{"formula": "heavily doped SiGe (F-43m) with 3.12% substitution of Ge by Mg ([Mg] = 7.3×10²⁰ cm⁻³)", "case": "ordered alloy, periodic array of neutral dopants, at the undoped r2SCAN lattice, no spin-orbit coupling", "xc": "HSE06 on r2SCAN geometries", "remark": "not checked against measurements; its carriers are neither clearly free nor bound; the valence band edge is ill-defined", "calculated ⟨E⟩ − E_v of the minority-spin impurity band in the bandgap [eV]": 0.38, "calculated bottom of the in-gap minority-spin impurity band, measured from the valence band maximum [eV]": 0.23, "calculated energy from the top of the valence band to the top of the minority-spin impurity band within the bandgap [eV]": 0.56, "electron filling of the in-gap impurity band (minority spin) [%]": 0.0, "Mg contribution to the minority-spin impurity band in the band gap [%]": 5, "combined contribution of the sites adjacent to the Mg dopant to the spin-minority defect band in the gap [%]": 30}
{"formula": "crystalline BAs (F-43m) containing 3.12 O_As impurities per hundred As sites (1.1×10²¹ cm⁻³)", "case": "periodic array of neutral dopants, at the undoped r2SCAN lattice, site symmetry mm2, no spin-orbit coupling", "xc": "HSE06 on r2SCAN geometries", "remark": "not checked against measurements; another form is close in energy, and other methods may prefer it", "calculated ⟨E⟩ − E_v of the minority-spin impurity band in the bandgap [eV]": 1.62, "calculated bottom of the in-gap minority-spin impurity band, measured from the valence band maximum [eV]": 1.28, "calculated energy from the top of the valence band to the top of the minority-spin impurity band within the bandgap [eV]": 1.69, "electron filling of the in-gap impurity band (minority spin) [%]": 0.0, "O contribution to the minority-spin impurity band in the band gap [%]": 5, "combined contribution of the sites adjacent to the O dopant to the spin-minority defect band in the gap [%]": 43}
{"formula": "monoclinic β polymorph of Ga2O3 (C2/m) with Ga-site Pb doping (site fraction 8.33%, dopant density 3.2×10²¹/cm³)", "case": "periodic array of neutral dopants, site beside 6 O, at the undoped r2SCAN lattice, site symmetry m, no spin-orbit coupling", "xc": "r2SCAN", "remark": "not checked against measurements; its carriers are neither clearly free nor bound", "calculated ⟨E⟩ − E_v of the minority-spin impurity band in the bandgap [eV]": 2.86, "calculated bottom of the in-gap minority-spin impurity band, measured from the valence band maximum [eV]": 2.05, "calculated energy from the top of the valence band to the top of the minority-spin impurity band within the bandgap [eV]": 3.10, "electron filling of the in-gap impurity band (minority spin) [%]": 8, "Pb contribution to the minority-spin impurity band in the band gap [%]": 38, "combined contribution of the sites adjacent to the Pb dopant to the spin-minority defect band in the gap [%]": 49}
{"formula": "4H-SiC:Al (P63mc, 0.781% of C sites, [Al] = 3.8×10²⁰ cm⁻³)", "case": "periodic array of neutral dopants, site beside 4 Si (quasi-cubic), at the undoped r2SCAN lattice, site symmetry 3m, no spin-orbit coupling", "xc": "r2SCAN", "remark": "not checked against measurements; another form is close in energy, and other methods may prefer it", "calculated ⟨E⟩ − E_v of the minority-spin impurity band in the bandgap [eV]": 1.19, "calculated bottom of the in-gap minority-spin impurity band, measured from the valence band maximum [eV]": 0.96, "calculated energy from the top of the valence band to the top of the minority-spin impurity band within the bandgap [eV]": 1.49, "electron filling of the in-gap impurity band (minority spin) [%]": 67, "Al contribution to the minority-spin impurity band in the band gap [%]": 20, "combined contribution of the sites adjacent to the Al dopant to the spin-minority defect band in the gap [%]": 31}